Q: What does PBE0@PBE give for a nanosheet of monoclinic ordered Hf0.5Zr0.5S2 in C2/m (1-layer)?
A: The electron affinity χ is 4.50 eV.

Q: What does PBE+D3(BJ) give for the (101) surface of Na4SSe in P4/mmm (11.5 Å film)?
A: The calculated minimum vertical band gap is 2.257 eV.